Simulation summary

| Crystal | Case | Method | Remark | Equilibrium charge state for EF = E_VBM of a-Si3N4 [e] | q(EF = E_CBM), a-Si3N4 [e] |
|---|---|---|---|---|---|
| arsenic substituting for a threefold-coordinated silicon atom bonded to three nitrogen atoms close to the interface of SiO2 on Si3N4 | 2.0 Å into the amorphous Si3N4 from interface 1 | HSE06 | one site in one model; shallow levels aren't counted; the defect moves or rebonds away from this site | 0.00 | -2 |